DFT results

- CsCl(110) (Pm3̄m)/ThNiSn(110) (F4̄3m): r2SCAN+rVV10 with HSE06 band edges band offset VBM(CsCl) − VBM(ThNiSn) -5.22 eV, band offset CBM(CsCl) − CBM(ThNiSn) 1.14 eV